Computed values

1. corundum (aluminum oxide), complex of interstitial hydrogen and a gallium dopant on an aluminum site, spin-polarized, total moment 0 μB at charge state +1 and 1 μB at charge state 0, not the lowest-energy structure but a metastable one at charge state 0: DD-r2SCAN (remark: one charge is never the lowest (negative U)) (+/0) CTL above the VBM 8.15 eV, (+/0) CTL below the CBM 2.00 eV
2. amorphous TiSi2O6, reaction Si-O + NH3 → Si-NH2 + H-O of one molecule with one Si-O bond, at one 1.61 Å bond picked for a low product, with the attacked Si bonded to 4 O, and the leaving O to 1 Si and 1 Ti at an angle of 159° to the bond: PBE0-D3(BJ) on r2SCAN+rVV10 geometries (remark: a learned potential made the glass) calculated gamma-point energy gap of the simulation cell before exposure to the molecule 5.79 eV, calculated HOMO–LUMO gap of the reactant-complex cell at Γ 5.70 eV, calculated supercell band gap at Γ in the product state 5.81 eV
3. hydroxylated (101) face of α-cristobalite SiO2 with 4.9 OH nm⁻² present as single silanols, band of the antisymmetric deformation of CH3 bonded to N (4 modes per cell) at the reacting site after the step O-HfCl3* + Me2NNH2 → O-HfCl2(NHNMe2)* + HCl (earlier: HfCl4 binds at O-H and loses Cl as HCl), A_cell = 1.6 nm²: rev-vdW-DF2 (remark: not checked against measurements; the product may have lower forms) surface-normal component of the infrared intensity per cell 14 km/mol
4. carbon (C) (Fd-3m), beryllium-vacancy complex, M_tot = 1 μ_B at q = +1, M_tot = 0 μ_B at q = 0: hybrid DFT (HSE06) total mass-weighted distortion ΔQ (+1/0) 0.57 amu^½ Å, largest atom displacement on changing charge state, +1/0 0.11 Å